DFT results

1. [NiCl(H2O)5]²⁺/[NiCl(H2O)5]⁺ couple in aqueous solution: LC-ωPBE-D3(BJ)/SMD//B3LYP-D4 with no outer waters and a literature proton hydration energy (remark: the same calculation in ωB97M-V/SMD missed its lab check; the method's mean absolute error on like measurements is 0.44 V; spin-contaminated) standard electrode potential vs SHE 3.08 V
2. half-cell reaction [Fe(C3H4N2)(H2O)5]³⁺(aq) + e⁻ ⇌ [Fe(C3H4N2)(H2O)5]²⁺(aq), ligand, in any protonation state: pyrazole: r2SCAN-D4/SMD//B3LYP-D4 with 12 explicit outer waters (remark: the method's mean absolute error on like measurements is 0.30 V) standard electrode potential vs SHE 0.43 V
3. aqueous half-reaction [WO3F(OH)]²⁻ + H2O + H⁺ + e⁻ ⇌ [WOF(OH)4]²⁻: r2SCAN-D4/SMD//B3LYP-D4 with no outer waters (remark: the same calculation in ωB97M-V/SMD missed its lab check; the method's mean absolute error on like measurements is 0.26 V) standard electrode potential vs SHE -1.03 V
4. single-electron reduction [TiF4(H2O)2] → [TiF4(H2O)2]⁻ in aqueous solution: ωB97M-V/SMD//B3LYP-D4 with no outer waters and a literature proton hydration energy (remark: this method missed its lab check; the method's mean absolute error on like measurements is 0.49 V) standard electrode potential vs SHE -0.33 V